DFT results

[DFT-HSE06] cubic yttrium(III) oxide, complex of a Si substitutional on Y and a N substitutional on O, charge +3, spin 1/2, on the Y site with 6 O at a mean 2.28 Å, about C1 symmetry, nucleus: O with 1 Si at 1.66 Å and 3 Y at 2.35 to 2.59 Å, 2.61 Å from the atom with the most spin: atomic p spin population ρp (PAW sphere) = 0.015 electrons
[DFT-r2SCAN] α-aluminium oxide (R-3c, no. 167), Cr substitutional on Al, charge state -1, 4 unpaired electrons: 5th shortest Cr–O interatomic distance = 2.17 angstrom, Cr–O stretching force constant for the 5th nearest O atom = 3.9 eV/Å², 6th shortest Cr–O interatomic distance = 2.19 angstrom, Cr–O stretching force constant for the 6th nearest O atom = 3.9 eV/Å²